bare, unpassivated (-111) surface of the monoclinic polymorph of HfO2, Hf atom (in C9H24HfN3; bonded to 3 N, and to 3 O of the surface) of the adsorbed product of the step Hf(NEtMe)4 → Hf(NEtMe)3* + NEtMe*, adsorption density 0.76 nm⁻² by PBEsol ΔSCF on r2SCAN+rVV10 geometries (remark: its lab check passed, but had no case like this; its calibration, in a metal, may not carry over; the product may have lower forms; less sure for a transition metal in a compound) => binding energy E_b of the hafnium 4f7/2 level with respect to the vacuum level of the surface without adsorbates (calibrated to one measured line) 20.86 eV